Calculated properties

Calculations on a free-standing ZrO2 slab (parent phase: antipolar orthorhombic Pbca, orientation: (201), cation layers: 12) (indices based on a 10.1 × 5.3 × 5.1 Å unit cell, bare surfaces) with r²SCAN+rVV10 (remark: not checked against measurements) yield a surface stress component parallel to the 5.26 Å lattice vector (positive = tensile) of -0.86 N/m, a surface stress in the in-plane direction orthogonal to the 5.26 Å edge of the surface cell (positive values tensile) of 7.07 N/m and an absolute shear surface stress along the 5.26 Å lattice vector of 0.00 N/m. With RPBE ΔSCF on r²SCAN+rVV10 geometries, we obtain for a surface Ta atom (bonded to H and 3 N, and to C of the adsorbate; level with the adsorbate-free surface's top heavy atom) beside reacted HCOOH (split into CH2O (on Ta) and O (on Ta)) on bare θ-TaN(0001), ending in Ta (adsorption density 1.12 nm⁻²) (remark: its lab check passed, but had no case like this; the surface is metastable, as it has a lower form; its calibration, in a metal, may not carry over; other products may be lower) a BE(Ta 4f7/2) relative to the Fermi edge with single-line experimental calibration of 22.74 eV. Calculations on Ar migration by the interstitial mechanism in wurtzite BeO (P63mc) (path: the lowest for long-range travel, charge 0) with DFT (PBEsol) (remark: a rival form or path lies close; not checked against measurements) yield a ΔP_min, lowest principal value of the transition-state elastic dipole tensor less the orientational average of the ground-state one (P > 0 for expansion) of -21.8 eV, a ΔP2 (ΔP1 ≤ ΔP2 ≤ ΔP3), principal values of the saddle-point elastic dipole minus the orientation-averaged ground-state dipole, positive = expansive of 1.7 eV and a largest principal value of the saddle-point elastic dipole tensor relative to the orientationally averaged ground-state dipole tensor (positive for lattice expansion) of 17.1 eV. With HSE06+D3(BJ), we obtain for S_O near the a-HfO2/monolayer WS2 interface (a-HfO2 side, 1.3 Å from interface 1, site with 3 Hf nearest neighbors) (remark: one site in one model) a net spin magnetic moment in charge state +2 of 0.00 μB, a distance from the S atom to its nearest bonded neighbor, O, in the +2 charge state of 1.696 Å and an IAO charge of the S atom, charge state +2 of 0.05 e. With r2SCAN meta-GGA, we obtain for Fe diffusion in the Cu bulk (remark: this method missed its lab check) a substitutional iron energy relative to the most stable iron state there of 0.00 eV and an energy of the Fe_Cu–V_Cu pair relative to the most stable Fe state there of 1.14 eV. With RPBE, we obtain for an ordered alloy with B on 1 of 4 Al sites in AlN (P63mc) (wurtzite structure, neutral Al3BN4 cell of symmetry Cm, B fills whole (0001) planes, in shear on (10-10) along [-12-10], other stresses relaxed) (remark: the cell distorts with no load, and only one orientation of that was followed; B has broken a bond, so the cell is no longer wurtzite) a true shear stress τ at γ = 1.4% of 1.17 GPa, a true shear stress τ at γ = 3.5% of 2.90 GPa, a true shear stress τ at γ = 7% of 5.58 GPa, a true shear stress τ at γ = 10.5% of 7.84 GPa, a true shear stress τ at γ = 14% of 9.60 GPa and a true shear stress τ at γ = 17.5% of 10.7 GPa. Calculations on an In atom (in C2H6In; bonded to 2 C, and to 2 N of the surface) of the adsorbed product of the step N-H* + InMe3 → N-InMe2* + CH4 on NH-terminated TiN(111) (1 ML of NH on the sites of the next N layer) (adsorption density 1.08 nm⁻²) with r²SCAN ΔSCF on r²SCAN+rVV10 geometries (remark: not checked against measurements; an idealized termination; the product may have lower forms) yield an initial-state part of the In 3d5/2 shift (relative to In bonded to 3 C in gaseous InMe3, after adding the adsorbate-free surface's work function) of -1.09 eV. Calculations on Ru on Si's site in NbSi2 (P6222) with PBEsol on r²SCAN geometries (remark: not checked against measurements) yield a solution energy of Ru relative to bulk Ru and bulk Si of 2.06 eV.